| formula | system | functional | remark | result |
|---|---|---|---|---|
| gas-phase reaction Mn(EtCp)2 → Mn(EtCp) + EtCp | - | ωB97M(2)//PBE0-D3(BJ) | not checked against measurements; the functionals disagree widely; far from the other functionals; a ground state's spin is unsure | BDE at 298 K 402.5 kJ/mol |
| gas-phase reaction SiCl3(OMe) → SiCl2(OMe) + Cl | - | r2SCAN-D4//PBE0-D3(BJ) | - | BDE at 298 K 456.3 kJ/mol |
| gas-phase reaction SbH2(NHtBu) → SbH2 + NHtBu | - | r2SCAN-D4//PBE0-D3(BJ) | not checked against measurements | BDE at 298 K 209.4 kJ/mol |
| the gas-phase reaction Zr(NMe2)3(OEt) → Zr(NMe2)3 + OEt | - | CCSD(T)//PBE0-D3(BJ) | not checked against measurements | BDE at 298 K 488.0 kJ/mol |
| gas-phase reaction TaCl4(NHiPr) → TaCl4 + NHiPr | - | PBE0-D3(BJ) | not checked against measurements | BDE at 298 K 329.0 kJ/mol; reaction entropy at 298 K and 1 bar 192 J/(mol K) |
| gas-phase reaction Ge(NMe2)(OH)3 → Ge(NMe2)(OH)2 + OH | - | PBE0-D3(BJ) | not checked against measurements | BDE at 298 K 411.3 kJ/mol; reaction entropy at 298 K and 1 bar 158 J/(mol K) |
| the gas-phase reaction Sn(thd)2 → Sn(thd) + thd | thd: 2,2,6,6-tetramethyl-3,5-heptanedionato | PBE0-D3(BJ) | not checked against measurements | BDE at 298 K 357.0 kJ/mol; reaction entropy at 298 K and 1 bar 233 J/(mol K) |
| gas-phase reaction SnMe3(OPh) → SnMe3 + OPh | - | r2SCAN-D4//PBE0-D3(BJ) | not checked against measurements | BDE at 298 K 269.3 kJ/mol |
| gas-phase reaction TaF4(SH) → TaF4 + SH | - | PBE0-D3(BJ) | not checked against measurements | BDE at 298 K 326.4 kJ/mol; reaction entropy at 298 K and 1 bar 153 J/(mol K) |
| gas-phase reaction Pb(NEt2)4 → Pb(NEt2)3 + NEt2 | - | r2SCAN-D4//PBE0-D3(BJ) | not checked against measurements | BDE at 298 K 62.0 kJ/mol |
| the gas-phase reaction SiMe3(dmp) → SiMe3 + dmp | dmp: 3-dimethylaminopropyl | PBE0-D3(BJ) | not checked against measurements | BDE at 298 K 354.5 kJ/mol; reaction entropy at 298 K and 1 bar 195 J/(mol K) |
| gas-phase reaction RuCp(SiH3)(CO)2 → RuCp(CO)2 + SiH3 | - | ωB97M-V//PBE0-D3(BJ) | not checked against measurements | BDE at 298 K 309.0 kJ/mol; ΔrG (298 K, 1 bar) 258 kJ/mol; ΔrG (500 K, 1 bar) 222 kJ/mol; ΔrG (700 K, 1 bar) 187 kJ/mol |